Compound; Symmetry; Method; Interband ε2 (3 eV); Interband ε2 (5 eV)
SrMg2; Fd-3m; r2SCAN meta-GGA; 7.2; 2.0